Computed values

[transition-state theory on r²SCAN+rVV10] Ir/Cu(111) (single adatom, 1.5% biaxial compression) (remark: not checked against measurements; only a scale, as the barrier is under 3 kT): jump rate per path along the easiest diffusion direction at 25 °C = 1.6e+11 s⁻¹, jump rate per path along the easiest diffusion direction at 100 °C = 2.6e+11 s⁻¹, jump rate per path along the easiest diffusion direction at 250 °C = 4.7e+11 s⁻¹, jump rate per path along the easiest diffusion direction at 400 °C = 6.4e+11 s⁻¹
[transition-state theory on r²SCAN+rVV10 with rev-vdW-DF2's prefactor] isolated C adatom on the clean, Ti-terminated TiN(111) surface (remark: this method missed its lab check on barriers; the program warned about an electronic state; the slab's magnetism may be an artefact): jump rate per path along the easiest diffusion direction at 25 °C = 0.00081 s⁻¹, jump rate per path along the easiest diffusion direction at 100 °C = 1.4 s⁻¹, jump rate per path along the easiest diffusion direction at 250 °C = 7100 s⁻¹, jump rate per path along the easiest diffusion direction at 400 °C = 810000 s⁻¹
[transition-state theory on RPBE with r²SCAN+rVV10's prefactor] single carbon atom on the (110) face of tungsten (remark: the same calculation in r2SCAN+rVV10 missed its lab check on barriers): jump rate per path along the easiest diffusion direction at 25 °C = 2.4e-05 s⁻¹, jump rate per path along the easiest diffusion direction at 100 °C = 0.081 s⁻¹, jump rate per path along the easiest diffusion direction at 250 °C = 860 s⁻¹, jump rate per path along the easiest diffusion direction at 400 °C = 150000 s⁻¹
[transition-state theory on r²SCAN+rVV10] individual ruthenium adatom on a two-monolayer pseudomorphic molybdenum film on Ta(110) (remark: not checked against measurements; the added element's arrangement is assumed): jump rate per path along the easiest diffusion direction at 25 °C = 38 s⁻¹, jump rate per path along the easiest diffusion direction at 100 °C = 5100 s⁻¹, jump rate per path along the easiest diffusion direction at 250 °C = 1.4e+06 s⁻¹, jump rate per path along the easiest diffusion direction at 400 °C = 3e+07 s⁻¹